Computed values

| compound | functional | oxygen–hydrogen bond length in the adsorbate [Å] |
|---|---|---|
| Mo(OH)Cl4* on Si-terminated t-MoSi2(112) | rev-vdW-DF2 | 0.98 |